Calculated properties

At the r2SCAN+rVV10 level, In(101) on Mo<sub>5</sub>Si<sub>3</sub>(101) (W5Si3 type) shows a work of separation W<sub>sep</sub> of 2.36 J/m2, a work of adhesion (limited to the metal's work of cohesion) of 1.03 J/m2, a wetting angle θ of 0 deg and an equilibrium interfacial distance d<sub>0</sub> of 1.86 Å. According to r2SCAN+rVV10, monolayer ZrSeS stacked on monolayer Mo<sub>x</sub>W<sub>1−x</sub>S<sub>2</sub> (x = 0.75) has an interlayer binding energy per unit area of 15.76 meV/Å^2, an interlayer distance d of 3.313 Å and an interfacial dipole shift of 0.048 eV.